* a-SiO$_2$ with a surface OH coverage of 4.1 per nm², reaction O-H* + Ru(EtCp)(dmpd) → O-Ru(EtCp)* + Hdmpd (Ru(EtCp)(dmpd) = (2,4-dimethylpentadienyl)(ethylcyclopentadienyl)ruthenium) at a full inhibitor layer of butylphosphonic acid (bound by BuPO3H2 + OH* → PC4H10O3* + H2O; 3.4 per nm²), less one molecule per cell,, at a gas pressure of 10 Pa, in a 1.45 nm² simulation cell: transition-state theory on r2SCAN+rVV10 (remark: not checked against measurements; an unconfirmed saddle; one patch of a glass that a learned potential made; the slab has a lower form; with estimated vibrations) log10 of the net rate per site in s⁻¹ at 150 °C, ignoring competing reactions -11.8, log10 of the net rate per site in s⁻¹ at 250 °C, ignoring competing reactions -9.9, log10 of the net rate per site in s⁻¹ at 350 °C, ignoring competing reactions -8.5